(112) Co2YGeC surface (space group Cmcm) by r2SCAN meta-GGA → surface energy 1.64 J/m²
LaMg2ZnP3 (space group P63/mmc), (10-11) surface by r2SCAN meta-GGA (remark: may be polar) → surface energy 0.91 J/m²
La2Pd6P3 (space group P-62m), (20-21) surface by DFT (PBEsol) → surface energy 1.38 J/m²
(01-18) Ir2Ni3 surface (space group R-3m) by r2SCAN meta-GGA → surface energy 2.40 J/m²
(10-11) Ta2SrBa3O9 surface (space group P-3m1) by r2SCAN meta-GGA → surface energy 0.96 J/m²
NbSe7F48 (space group R-3), (0001) surface by r2SCAN meta-GGA → surface energy 0.04 J/m²
Ba16TiSn7O32 (space group C2/m), (20-1) surface by r2SCAN meta-GGA → surface energy 0.53 J/m²
(101) PdBa3As2 surface (space group Pnma) by r2SCAN meta-GGA → surface energy 0.41 J/m²
(11-22) Pd6S surface (space group P-31c) by RPBE → surface energy 0.80 J/m²
(21-1) RuInO4 surface (space group P2_1/c) by r2SCAN meta-GGA → surface energy 1.36 J/m²
(20-1) Cs2SiS3 surface (space group C2/m) by r2SCAN+rVV10 → surface energy 0.27 J/m²
(130) Sn3Pd5Sr surface (space group Cmcm) by RPBE → surface energy 0.69 J/m²
Al2SeS2 (space group I41md), (101) surface by r2SCAN+rVV10 (remark: may be polar) → surface energy 0.73 J/m²
(210) InCu4Gd surface (space group F-43m) by r2SCAN meta-GGA → surface energy 1.57 J/m²
(010) CrSr11Ba24O36 surface (space group Pm) by r2SCAN meta-GGA → surface energy 0.45 J/m²
(001) Tl3GeTe3 surface (space group P-1) by r2SCAN+rVV10 → surface energy 0.31 J/m²